Calculated properties

1. bare W(110) surface, (cyclopentadienyl)tris(dimethylamido)hafnium adsorbed on a full inhibitor layer of trimethoxy(propyl)silane (bound by Si(nPr)(OMe)3 → SiC5H13O2* + CH2O* + ½ H2; 2.0 per nm²), less one molecule per cell,, cell footprint 1.48 nm²: transition-state theory on optB88-vdW//r²SCAN+rVV10 (remark: not checked against measurements; the reference layer relaxed to a lower form; with estimated vibrations) kB T² d ln k_des/dT for molecular desorption at 250 °C 1.74 eV, common logarithm of k_des in s⁻¹ for the molecularly adsorbed species leaving intact at 150 °C 3.3, common logarithm of k_des in s⁻¹ for the molecularly adsorbed species leaving intact at 250 °C 7.3, common logarithm of k_des in s⁻¹ for the molecularly adsorbed species leaving intact at 350 °C 9.9
2. AlN(0001) with every outermost Al atom capped, 75% by NH2 and 25% by NH3, dichlorobis(cyclopentadienyl)hafnium adsorbed, cell footprint 1.00 nm²: transition-state theory on rev-vdW-DF2//r²SCAN+rVV10 (remark: not checked against measurements; the polar slab has an unscreened field) kB T² d ln k_des/dT for molecular desorption at 250 °C 0.53 eV, common logarithm of k_des in s⁻¹ for the molecularly adsorbed species leaving intact at 150 °C 11.2, common logarithm of k_des in s⁻¹ for the molecularly adsorbed species leaving intact at 250 °C 12.4
3. amorphous SiO2 film surface with an areal OH density of 4.1/nm², MoO2Cl2 adsorbed on a full inhibitor layer of 1,3-diisopropylimidazol-2-ylidene (bound by IiPr + H* → C9H17N2*; 0.7 per nm²), cell footprint 1.45 nm²: transition-state theory on r²SCAN+rVV10 (remark: not checked against measurements; one patch of a glass that a learned potential made; the slab has a lower form; with estimated vibrations) kB T² d ln k_des/dT for molecular desorption at 400 °C 1.50 eV, log10 of the prefactor of molecular desorption in s⁻¹ at 400 °C 17.3, common logarithm of k_des in s⁻¹ for the molecularly adsorbed species leaving intact at 250 °C 2.8, common logarithm of k_des in s⁻¹ for the molecularly adsorbed species leaving intact at 400 °C 6.1, common logarithm of k_des in s⁻¹ for the molecularly adsorbed species leaving intact at 550 °C 8.1
4. amorphous Si3N4 with 4.3 NH2 and 4.3 NH per nm², (1,3-cyclohexadiene)(p-cymene)ruthenium adsorbed on a full inhibitor layer of acetic acid (bound by AcOH + NH2* → C2H3O2* + NH3; 4.3 per nm²), less one molecule per cell,, 1.16 nm² cell: transition-state theory on r²SCAN+rVV10 (remark: not checked against measurements; one patch of a glass that a learned potential made; the slab has a lower form; with estimated vibrations) kB T² d ln k_des/dT for molecular desorption at 250 °C 0.96 eV, log10 of the prefactor of molecular desorption in s⁻¹ at 250 °C 18.9, common logarithm of k_des in s⁻¹ for the molecularly adsorbed species leaving intact at 150 °C 7.5, common logarithm of k_des in s⁻¹ for the molecularly adsorbed species leaving intact at 250 °C 9.7, common logarithm of k_des in s⁻¹ for the molecularly adsorbed species leaving intact at 350 °C 11.2
5. bare Mo(110) surface, bis(tert-butylimido)bis(dimethylamido)molybdenum adsorbed, cell footprint 1.54 nm²: transition-state theory on optB88-vdW//r²SCAN+rVV10 (remark: not checked against measurements) kB T² d ln k_des/dT for molecular desorption at 250 °C 4.69 eV, common logarithm of k_des in s⁻¹ for the molecularly adsorbed species leaving intact at 150 °C -31.9, common logarithm of k_des in s⁻¹ for the molecularly adsorbed species leaving intact at 250 °C -21.2, common logarithm of k_des in s⁻¹ for the molecularly adsorbed species leaving intact at 350 °C -14.0, common logarithm of k_des in s⁻¹ for the molecularly adsorbed species leaving intact at 450 °C -8.8
6. bare Ru(0001) surface, 3-hexyne adsorbed, cell footprint 1.01 nm²: transition-state theory on r²SCAN+rVV10 kB T² d ln k_des/dT for molecular desorption at 250 °C 3.57 eV, log10 of the prefactor of molecular desorption in s⁻¹ at 250 °C 18.8, common logarithm of k_des in s⁻¹ for the molecularly adsorbed species leaving intact at 150 °C -23.7, common logarithm of k_des in s⁻¹ for the molecularly adsorbed species leaving intact at 250 °C -15.5, common logarithm of k_des in s⁻¹ for the molecularly adsorbed species leaving intact at 350 °C -10.0, common logarithm of k_des in s⁻¹ for the molecularly adsorbed species leaving intact at 450 °C -6.1
7. hydroxylated monoclinic ZrO2(-111) with 4.5 bridging OH nm⁻², MoO2Cl2 adsorbed on a full inhibitor layer of acetylacetone (enol) (bound by Hacac + OH* → C5H7O2* + H2O; 3.0 per nm²), cell footprint 1.33 nm²: transition-state theory on HSE06-D3(BJ)//r²SCAN+rVV10 (remark: not checked against measurements; with estimated vibrations) kB T² d ln k_des/dT for molecular desorption at 400 °C 0.82 eV, common logarithm of k_des in s⁻¹ for the molecularly adsorbed species leaving intact at 250 °C 10.7, common logarithm of k_des in s⁻¹ for the molecularly adsorbed species leaving intact at 400 °C 12.5
8. pristine NiAl(110), bis(cyclopentadienyl)ruthenium adsorbed, cell footprint 0.92 nm²: transition-state theory on rev-vdW-DF2//r²SCAN+rVV10 (remark: not checked against measurements) kB T² d ln k_des/dT for molecular desorption at 250 °C 0.49 eV, common logarithm of k_des in s⁻¹ for the molecularly adsorbed species leaving intact at 150 °C 10.2, common logarithm of k_des in s⁻¹ for the molecularly adsorbed species leaving intact at 250 °C 11.3, common logarithm of k_des in s⁻¹ for the molecularly adsorbed species leaving intact at 350 °C 12.1, common logarithm of k_des in s⁻¹ for the molecularly adsorbed species leaving intact at 450 °C 12.6
9. amorphous Al2O3 film surface with an areal OH density of 7.2/nm², tricarbonyl(cycloheptatriene)molybdenum adsorbed on a full inhibitor layer of bis(dimethylamino)dimethylsilane (bound by SiMe2(NMe2)2 + H* → SiC4H12N* + C2H7N; 1.8 per nm²), less one molecule per cell,, cell footprint 1.11 nm²: transition-state theory on optB88-vdW//r²SCAN+rVV10 (remark: not checked against measurements; one patch of a glass that a learned potential made; the slab has a lower form; with estimated vibrations) kB T² d ln k_des/dT for molecular desorption at 250 °C 1.23 eV, common logarithm of k_des in s⁻¹ for the molecularly adsorbed species leaving intact at 150 °C 4.5, common logarithm of k_des in s⁻¹ for the molecularly adsorbed species leaving intact at 250 °C 7.3, common logarithm of k_des in s⁻¹ for the molecularly adsorbed species leaving intact at 350 °C 9.2
10. (111) face of TiN with a complete fluorine adlayer in the bulk-continuation nitrogen sites, aniline adsorbed, cell footprint 0.93 nm²: transition-state theory on r²SCAN+rVV10 (remark: not checked against measurements) kB T² d ln k_des/dT for molecular desorption at 250 °C 0.46 eV, log10 of the prefactor of molecular desorption in s⁻¹ at 250 °C 16.6, common logarithm of k_des in s⁻¹ for the molecularly adsorbed species leaving intact at 150 °C 11.1, common logarithm of k_des in s⁻¹ for the molecularly adsorbed species leaving intact at 250 °C 12.2, common logarithm of k_des in s⁻¹ for the molecularly adsorbed species leaving intact at 350 °C 12.9
11. native copper oxide modeled as Cu2O(100) with 5.6 bridging OH nm⁻², Mo(C6H6)2 adsorbed, cell footprint 1.43 nm²: transition-state theory on rev-vdW-DF2//r²SCAN+rVV10 (remark: not checked against measurements; a structure isn't fully relaxed) kB T² d ln k_des/dT for molecular desorption at 250 °C 0.61 eV, common logarithm of k_des in s⁻¹ for the molecularly adsorbed species leaving intact at 150 °C 9.2, common logarithm of k_des in s⁻¹ for the molecularly adsorbed species leaving intact at 250 °C 10.7, common logarithm of k_des in s⁻¹ for the molecularly adsorbed species leaving intact at 350 °C 11.6, common logarithm of k_des in s⁻¹ for the molecularly adsorbed species leaving intact at 450 °C 12.2
12. a-TiO2 with 4.1 OH groups per nm² after chemisorption of Ru(DMBD)(CO)3 as Ru(DMBD)(CO)2* with loss of CO, H2 adsorbed, cell footprint 1.46 nm²: transition-state theory on r²SCAN+rVV10 (remark: not checked against measurements; one patch of a glass that a learned potential made) kB T² d ln k_des/dT for molecular desorption at 250 °C 0.16 eV, log10 of the prefactor of molecular desorption in s⁻¹ at 250 °C 13.5, common logarithm of k_des in s⁻¹ for the molecularly adsorbed species leaving intact at 150 °C 11.6, common logarithm of k_des in s⁻¹ for the molecularly adsorbed species leaving intact at 250 °C 12.0, common logarithm of k_des in s⁻¹ for the molecularly adsorbed species leaving intact at 350 °C 12.3, common logarithm of k_des in s⁻¹ for the molecularly adsorbed species leaving intact at 450 °C 12.4
13. Mo native oxide, modeled as a-MoO3 with 4.1 OH/nm², pyridine adsorbed, cell footprint 1.46 nm²: transition-state theory on HSE06-D3(BJ)//r²SCAN+rVV10 (remark: not checked against measurements; one patch of a glass that a learned potential made) kB T² d ln k_des/dT for molecular desorption at 250 °C 0.82 eV, common logarithm of k_des in s⁻¹ for the molecularly adsorbed species leaving intact at 150 °C 7.7, common logarithm of k_des in s⁻¹ for the molecularly adsorbed species leaving intact at 250 °C 9.6, common logarithm of k_des in s⁻¹ for the molecularly adsorbed species leaving intact at 350 °C 10.8, common logarithm of k_des in s⁻¹ for the molecularly adsorbed species leaving intact at 450 °C 11.7
14. a-WO3 with 4.1 OH/nm² (W native oxide model), HfCl4 adsorbed on a full inhibitor layer of bis(dimethylamino)dimethylsilane (bound by SiMe2(NMe2)2 + 2 H* → SiC4H13N* + C2H7N; 2.0 per nm²), cell footprint 1.46 nm²: transition-state theory on ωB97M-V//r²SCAN+rVV10 (remark: not checked against measurements; one patch of a glass that a learned potential made; other bonds change too; with estimated vibrations) kB T² d ln k_des/dT for molecular desorption at 250 °C 1.49 eV, common logarithm of k_des in s⁻¹ for the molecularly adsorbed species leaving intact at 150 °C 0.1, common logarithm of k_des in s⁻¹ for the molecularly adsorbed species leaving intact at 250 °C 3.5, common logarithm of k_des in s⁻¹ for the molecularly adsorbed species leaving intact at 350 °C 5.8
15. amorphous Si2N2O with surface coverages of 1.7 nm⁻² for NH2, 3.4 nm⁻² for OH and 3.4 nm⁻² for NH, tetrakis(ethylmethylamido)hafnium adsorbed, cell footprint 1.18 nm²: transition-state theory on ωB97M-V//r²SCAN+rVV10 (remark: not checked against measurements; crowded by its periodic images; one patch of a glass that a learned potential made; the slab has a lower form) kB T² d ln k_des/dT for molecular desorption at 250 °C 1.30 eV, common logarithm of k_des in s⁻¹ for the molecularly adsorbed species leaving intact at 150 °C 6.9, common logarithm of k_des in s⁻¹ for the molecularly adsorbed species leaving intact at 250 °C 9.9, common logarithm of k_des in s⁻¹ for the molecularly adsorbed species leaving intact at 350 °C 11.9
16. amorphous Ta2O5 with 4.7 OH per nm², dicarbonyl(cyclopentadienyl)(ethyl)ruthenium adsorbed, 1.27 nm² cell: transition-state theory on rev-vdW-DF2//r²SCAN+rVV10 (remark: not checked against measurements; one patch of a glass that a learned potential made; the slab has a lower form) kB T² d ln k_des/dT for molecular desorption at 250 °C 0.88 eV, common logarithm of k_des in s⁻¹ for the molecularly adsorbed species leaving intact at 150 °C 7.8, common logarithm of k_des in s⁻¹ for the molecularly adsorbed species leaving intact at 250 °C 9.9, common logarithm of k_des in s⁻¹ for the molecularly adsorbed species leaving intact at 350 °C 11.2, common logarithm of k_des in s⁻¹ for the molecularly adsorbed species leaving intact at 450 °C 12.2